formula	symmetry	system	functional	remark	result
bromellite (beryllium oxide)	-	F in an interstitial position	HSE	a lower state may be missing; a further charge may be stable; this method missed its lab check	highest stable charge state 1 e; lowest value of q among the stable charge states -1 e
cubic scandium oxide	-	Mg dopant on a Sc site, 24d site, 6-fold O coordination, mean distance 2.12 Å	r²SCAN	-	Bader charge of the Mg atom in charge state +1 1.76 e; Bader charge of the Mg atom in charge state -1 1.76 e
the gas-phase reaction AlI3 → AlI2 + I	-	-	a collision-limit estimate on ωB97M(2)//PBE0-D3(BJ) with Lindemann falloff	not checked against measurements	log10 of an upper bound on the rate constant in s⁻¹ at 300 °C, in 100 Pa of N2 -16.1
underdense amorphous InGaZnO4 of density 5.24 g/cm³	-	O atom (bonded to 2 In and 1 Zn; 3.57 Å from the defect) at an O vacancy (charge +2; the missing O was bonded to 1 In, 1 Ga and 1 Zn; nearest metals In at 2.3 Å, Zn at 2.4 Å, Ga at 2.8 Å, In at 3.1 Å and Ga at 3.4 Å)	LAK on r2SCAN geometries	such values missed their lab check; a learned potential made the glass; the sign means little, as η is near 1	¹⁷O quadrupole coupling C_Q (eQV_zz/h) 4.21 MHz
gaseous PtO3	-	name: platinum trioxide	binary-encounter-Bethe (BEB) theory on Hartree-Fock orbitals with an ωB97M-V threshold	not checked against measurements; its ionization threshold is unsure; Hartree-Fock's electronic state may differ from DFT's	total electron-impact ionization cross section Q_ion(12 eV) 0.0318 Å²; total electron-impact ionization cross section Q_ion(15 eV) 0.373 Å²; total electron-impact ionization cross section Q_ion(20 eV) 1.55 Å²; total electron-impact ionization cross section Q_ion(30 eV) 4.03 Å²; total electron-impact ionization cross section Q_ion(50 eV) 6.57 Å²; total electron-impact ionization cross section Q_ion(70 eV) 7.53 Å²
transition state for the gas-phase silylation reaction GaF3 + SiH4 → Ga(SiH3)F2 + HF	-	singlet PES	ωB97X-D3(BJ)	-	r_H–F (forming bond) 1.21 Å; Mayer bond order of the incipient H···F bond 0.38
4H-silicon carbide	-	Fe in an interstitial position, total magnetization (μB): 0 for q = +2, 1 for q = +1, metastable minimum for q = +1	HISS	a lower electronic state was found; this method missed its lab check	transition level ε(+/2+) measured from the VBM 1.39 eV; transition level ε(+/2+) measured down from the CBM 2.29 eV
Si32C16O48H32 supercell representing OSG (SiCOH) with one CH2 bridge per three oxygen bridges	-	one triplet O2 molecule, at the limiting constriction of one model cell, a ring with 7 Si and 7 O, centered 2.43 Å from the closest atom of the gas-free glass, tightest contact O–O at 2.67 Å	r2SCAN on r2SCAN+rVV10 geometries	not checked against measurements; the glass is a bond-switching model; the search can miss sites where the gas takes an electron or reacts	gas permeation barrier, taken as the maximum insertion energy along the easiest path through the glass with respect to the free gas 0.41 eV; overall diffusion barrier along the optimal minimum-energy path (MEP) through the glass, referenced to the lowest-energy site 0.46 eV
insertion reaction SiCl4 + SiF2 → SiCl3SiClF2 in the gas phase	-	-	ωB97X-D3(BJ)	-	entropy change from separated reactants to the transition state on the singlet potential energy surface at 298 K and 1 bar -156.7 J/(mol K); zero-point energy correction to the activation enthalpy from separated reactants (singlet pathway) 3.2 kJ mol⁻¹
anatase TiO2	I41/amd	F migration by the interstitial mechanism, path: the lowest for long-range travel within one plane, charge +1	r²SCAN	a rival form or path lies close; not checked against measurements	minimum eigenvalue of ΔPij = Pij(saddle) − ⟨Pij(ground state)⟩, averaged over orientations, P being the elastic dipole tensor (positive for expansion) -0.1 eV; second-largest eigenvalue of the migration dipole tensor P_sad − ⟨Pgs⟩, ground state averaged over its orientations, positive sign for dilation 0.7 eV; largest principal value of the saddle-point elastic dipole tensor relative to the orientationally averaged ground-state dipole tensor (positive for lattice expansion) 3.4 eV
alpha-molybdenum disilicide	I4/mmm	Ag dopant on a Mo site	GGA-PBEsol	not checked against measurements	V_rel 5.7 Å^3; slope of the defect formation energy versus biaxial strain in the (001) plane (tensile positive) -162 meV/%; slope of defect formation energy vs. axial tensile strain, uniaxial stress in the [100] direction -60 meV/%
HfSi2	Cmcm	(001) surface, C49 structure, axes c < a < b, 18.2 Å slab, relaxed in the 1×1 cell, cut between atomic planes 1.82 Å apart, with Hf and Si outermost on both sides	r²SCAN	-	workfunction 4.38 eV
isolated Mo adatom on Ru(0001) with 25% In in the top layer	-	-	r2SCAN+rVV10	not checked against measurements; the slab's magnetism may be an artefact; the added element's arrangement is assumed	adatom migration barrier for hopping in the most favourable direction 1.944 eV; E_exch, barrier for swapping with a top-layer atom 2.276 eV
isolated system of one neutral magnesium atom and one neutral titanium atom	-	for the lowest state found, signed by the polarity of the titanium end	scalar-relativistic r2SCAN	-	dipole moment μ at an interatomic distance of 1.6 Å 0.96 D; dipole moment μ at an interatomic distance of 1.8 Å 2.29 D; dipole moment μ at an interatomic distance of 2 Å 0.96 D; dipole moment μ at an interatomic distance of 2.2 Å 0.48 D; dipole moment μ at an interatomic distance of 2.4 Å 0.52 D; dipole moment μ at an interatomic distance of 2.6 Å 0.59 D
formation of Mo(CH3NCH2)(N(CH3)2)3* and H* from Mo(N(CH3)2)4* on the (110) surface of Mo with Si preadsorbed at an areal density of 14.3 nm⁻²	-	lateral cell area: 1.75 nm²	RPBE//rev-vdW-DF2	an adsorbed state may be short-lived; the surface itself rearranges	activation energy of the reverse reaction from the separately adsorbed products 0.68 eV
the gas-phase ligand exchange MoCl5 + SiH(CH3)3 → MoHCl4 + SiCl(CH3)3	-	-	PBE0-D3(BJ)//ωB97X-D3(BJ)	not checked against measurements	298 K activation enthalpy for the doublet channel measured from the separated-reactant asymptote 8.3 kJ mol⁻¹